a 3-atom Co cluster on graphene, lowest heaped or upright form
functional: r2SCAN+rVV10
shortest Co-Co bond length in the cluster: 2.26 angstrom
d_min to surface C: 2.20 angstrom
net Bader charge of the cluster: 0.78 e
net spin magnetisation of the cluster by Hirshfeld partitioning: 5.6 Bohr magnetons
metal–support adhesion energy of the whole cluster, with the free cluster held in its adsorbed shape (positive if bound): 1.80 eV